Computed values

| Crystal | Symmetry | Functional | Result |
|---|---|---|---|
| Ni9 O10 Zn1 | P$\bar{1}$, No. 2 | r2SCAN+U | elastic constant (C45) -2.6 GPa; elastic constant (C46) -9.3 GPa; elastic constant (C56) -4.9 GPa |
| NiRuGaAl | Pmmm | r²SCAN | elastic constant (C44) 94.8 GPa; elastic constant (C55) 135 GPa; elastic constant (C66) 124 GPa |
| K4 P2 S9 V1 | Pna2$_{1}$, No. 33 | r2SCAN+rVV10 | elastic constant (C44) 6.8 GPa; elastic constant (C55) 16.7 GPa; elastic constant (C66) 9.3 GPa |
| Am1 Cl2 S2 | C2/m, No. 12 | r2SCAN+rVV10 | elastic constant (C11) 30.7 GPa; elastic constant (C12) 19.5 GPa; elastic constant (C13) 4.7 GPa; elastic constant (C22) 38.4 GPa; elastic constant (C23) 12.9 GPa; elastic constant (C33) 23.9 GPa |
| Th2Zn17-type Sm$_{2}$Fe$_{15}$Al$_{2}$ | - | r²SCAN | elastic constant (C11) 212 GPa; elastic constant (C12) 90.4 GPa; elastic constant (C13) 70.8 GPa; elastic constant (C33) 197 GPa; elastic constant (C44) 63.1 GPa; elastic constant (C14) -0.4 GPa |
| Ca2 Ga2 Sr1 Zn2 | R$\bar{3}$m, No. 166 | r²SCAN | elastic constant (C11) 92.5 GPa; elastic constant (C12) 19.5 GPa; elastic constant (C13) 22.0 GPa; elastic constant (C33) 32.9 GPa; elastic constant (C44) 27.1 GPa; elastic constant (C14) 2.5 GPa |
| Ba2 F10 Fe3 | P2$_{1}$/c, No. 14 | r2SCAN+U | elastic constant (C11) 75.2 GPa; elastic constant (C12) 53.1 GPa; elastic constant (C13) 55.3 GPa; elastic constant (C22) 107 GPa; elastic constant (C23) 60.2 GPa; elastic constant (C33) 104 GPa |
| monoclinic C5H4AgN2O6Re | P21/c, no. 14 | r2SCAN+rVV10 | elastic constant (C44) 1.9 GPa; elastic constant (C55) 8.7 GPa; elastic constant (C66) 10.8 GPa; elastic constant (C15) -4.4 GPa; elastic constant (C25) -1.1 GPa; elastic constant (C35) -17.6 GPa |